First-principles data

Calculations on a neutral Ca-on-Ba antisite in BaCa3Pd in I4mm (25-atom cell, from the pure elements) with MACE-MPA-0 (machine-learned potential) yield an E_form of -0.05 eV.
Calculations on neutral interstitial indium in GaIn₅S₈ in I4̄ (28-atom cell, μ_i = μ_i(pure element)) with PBEsol yield an E_form of 1.03 eV.
With PBEsol, we obtain for a neutral copper-site vacancy in Cu₄Mg₈Ca in C2/m (26-atom cell, μ_i = μ_i(pure element)) an E_form of 1.07 eV.
Calculations on a neutral cobalt-on-palladium antisite in PdCoZr₄ in P4/mcc (24-atom cell, μ_i = μ_i(pure element)) with HSE06 (remark: doubtful: it includes the strain energy of another functional's geometry) yield an E_form of 1.85 eV.
Calculations on a neutral aluminum-site vacancy (site 2 of 2) in Al₂FeLaO₆ in R3 (40-atom cell, μ_i = μ_i(pure element)) with HSE06 (remark: not the ground state; doubtful: it includes the strain energy of another functional's geometry) yield an E_form of 11.87 eV.
With HSE06, we obtain for a neutral gold-on-magnesium antisite in Au₄YMg₂Sr in R3̄m (32-atom cell, μ_i = μ_i(pure element)) (remark: doubtful: it includes the strain energy of another functional's geometry) an E_form of 0.27 eV.
Calculations on a neutral sulfur-site vacancy in WSSe in Pnnm (24-atom cell, μ_i = μ_i(pure element)) with HSE06+D3(BJ) (remark: doubtful: it includes the strain energy of another functional's geometry) yield an E_form of 4.23 eV.
With HSE06, we obtain for a neutral phosphorus-on-cobalt antisite in CoRhP in P4/nmm (24-atom cell, μ_i = μ_i(pure element)) (remark: doubtful: it includes the strain energy of another functional's geometry) an E_form of 1.25 eV.
With MACE-MPA-0 (machine-learned potential), we obtain for a neutral aluminum-site vacancy in AlSc₂YN₄ in R3̄m (32-atom cell, μ_i = μ_i(pure element)) an E_form of 6.32 eV.
Calculations on neutral interstitial oxygen in MoBaSbO₆ in P312 (27-atom cell, μ_i = μ_i(pure element)) with PBEsol yield an E_form of -0.62 eV.
Calculations on a neutral zinc-on-tellurium antisite (site 3 of 3) in ZnCd₇Se₅Te₃ in Pm (32-atom cell, μ_i = μ_i(pure element)) with HSE06 yield an E_form of 3.30 eV.
Calculations on a neutral Pt-on-Hf antisite (site 1 of 2) in a sheet of Hf3PtS8 (36-atom cell, from the pure elements) with r²SCAN yield an E_form of 4.21 eV.
With rMS-RPBEl, we obtain for neutral interstitial magnesium in Cd₃Mg₂S₄Te in R3m (40-atom cell, μ_i = μ_i(pure element)) (remark: doubtful: it includes the strain energy of another functional's geometry) an E_form of 2.59 eV.
Calculations on a neutral nitrogen-site vacancy in Zr₄ScN in P1̄ (36-atom cell, μ_i = μ_i(pure element)) with PET-OMAD-S (machine-learned potential) yield an E_form of 4.30 eV.
With PBEsol, we obtain for a neutral N vacancy (site 1 of 3) in LuTaN2O in Pmc21 (40-atom cell, from the pure elements) an E_form of 3.30 eV.
Calculations on neutral interstitial zinc in AlGa₄Zn₃Ca₂ in P4̄m2 (30-atom cell, μ_i = μ_i(pure element)) with r2SCAN+SOC (remark: doubtful: it includes the strain energy of another functional's geometry) yield an E_form of 1.75 eV.
With r2SCAN+D3(BJ), we obtain for a neutral iridium-site vacancy in Pt₄IrSc₅ in P4/mmm (40-atom cell, μ_i = μ_i(pure element)) an E_form of 2.14 eV.
With PBEsol, we obtain for a neutral O interstitial in double perovskite Cs2NaSbCl6 in Fm-3m (30-atom cell, from the pure elements) an E_form of 0.64 eV.
With r²SCAN, we obtain for a neutral ruthenium-site vacancy (site 2 of 3) in Cu₃CoRu₃Ti₅ in P4mm (48-atom cell, μ_i = μ_i(pure element)) an E_form of 1.80 eV.
Calculations on a neutral silicon-site vacancy (next to 1 Ge and 3 Si) in Sn₅Ge₃Si₆ in P1 (28-atom cell, μ_i = μ_i(pure element)) with HSE06 (remark: doubtful: it includes the strain energy of another functional's geometry) yield an E_form of 2.51 eV.
Calculations on a neutral gallium-site vacancy (site 2 of 6) in Ga₆InAsSb₆ in Cm (42-atom cell, μ_i = μ_i(pure element)) with PBEsol+D3(BJ) (remark: doubtful: it includes the strain energy of another functional's geometry) yield an E_form of 2.53 eV.
With SevenNet-0 (machine-learned potential), we obtain for a neutral copper-on-gold antisite (next to 1 Cu, 4 In and 3 Sn) in SnIn₂CuAu₂ in R3m (24-atom cell, μ_i = μ_i(pure element)) an E_form of 0.57 eV.
With HSE06, we obtain for a neutral O vacancy (next to 1 Hf and 1 Sc) in Ba3ScHf2O9 in P-3m1 (30-atom cell, from the pure elements) (remark: doubtful: it includes the strain energy of another functional's geometry) an E_form of -1.27 eV.
With r²SCAN, we obtain for a neutral Cd vacancy in CdHg3S2Te2 in R3m (32-atom cell, from the pure elements) (remark: doubtful) an E_form of 1.97 eV.
Calculations on a neutral copper-site vacancy (site 6 of 6) in InCu₈Mg₃ in Cm (36-atom cell, μ_i = μ_i(pure element)) with r²SCAN (remark: doubtful: it includes the strain energy of another functional's geometry) yield an E_form of 1.05 eV.
Calculations on a neutral rubidium-site vacancy in rubidium tin trichloride (RbSnCl₃) in R3̄ (30-atom cell, μ_i = μ_i(pure element)) with vdW-DF2 (remark: doubtful: it includes the strain energy of another functional's geometry) yield an E_form of 4.61 eV.
Calculations on neutral hydrogen in an interstitial position in Ni₂CoRb₂S₄ in Fmmm (36-atom cell, μ_i = μ_i(pure element)) with MACE-MPA-0 (machine-learned potential) yield an E_form of 0.08 eV.
With r2SCAN+D3(BJ), we obtain for a neutral selenium-site vacancy (site 4 of 5) in Pt₄SnSe₁₀ in P3̄m1 (45-atom cell, μ_i = μ_i(pure element)) an E_form of 2.18 eV.
Calculations on a neutral Au vacancy (site 1 of 2) in Pd12Au3Sb in P4/mmm (32-atom cell, from the pure elements) with r²SCAN yield an E_form of 1.69 eV.
With PET-OMat-S (machine-learned potential), we obtain for a neutral ruthenium-site vacancy in Fe₂RuZr₃ in P4/mmm (24-atom cell, μ_i = μ_i(pure element)) an E_form of 2.12 eV.
With r2SCAN+D4, we obtain for a neutral copper-on-aluminum antisite in AlCu₂Ca in P6₃/mmc (32-atom cell, μ_i = μ_i(pure element)) (remark: doubtful) an E_form of 0.91 eV.
With SevenNet-0 (machine-learned potential), we obtain for a neutral H interstitial in Zn3SSe2 in P3m1 (36-atom cell, from the pure elements) an E_form of 1.08 eV.